DFT-LDA predicts that Sb$_{7}$Te(10$\bar{1}$1) surface [P3m1] has a surface formation energy of 0.3 J m⁻².
DFT (PBEsol) gives Ti$_{4}$Pt$_{2}$B$_{9}$(0001) surface [P3m1] a surface formation energy of 2.1 J m⁻².
r2SCAN meta-GGA predicts that ordered Ba$_{0.5}$Sr$_{0.5}$SbO$_{3}$(0001) surface [R3] has a surface formation energy of 0.4 J m⁻².
r2SCAN meta-GGA predicts that CaCu$_{2}$In(311) surface [Fm$\bar{3}$m] (remark: perhaps lowered by a distortion) has a surface formation energy of 0.8 J m⁻².
r2SCAN meta-GGA predicts that the Ir2CuB(0001) surface [P6_3/mmc] has a surface formation energy of 2.0 J m⁻².
r2SCAN meta-GGA gives Sr$_{2}$MgHfO$_{5}$(011) surface [Ima2] (remark: may be polar) a surface formation energy of 1.4 J m⁻².
r2SCAN meta-GGA predicts that Sr$_{3}$Ta$_{2}$O$_{8}$(111) surface [C2/c] has a surface formation energy of 0.7 J m⁻².
r2SCAN meta-GGA gives Y$_{7}$Rh$_{2}$Te$_{2}$(001) surface [Imm2] a surface formation energy of 0.9 J m⁻².